Computed values

[r2SCAN] Pd4BiAs2 (P42/mnm): closest Pd–As contact distance = 2.50 angstrom, closest Pd–Bi contact distance = 3.13 angstrom
[r2SCAN] TaNbNiPt (P4mm, tetragonal): calculated Eg (with SOC) = 0.00 eV
[HSE06] CsLi₂PuBr₆ (R3, rhombohedral): calculated bandgap energy = 3.4 eV
[r2SCAN] CrCo₁₄Ni (P4/mmm, tetragonal): E_f = 0.1 eV atom⁻¹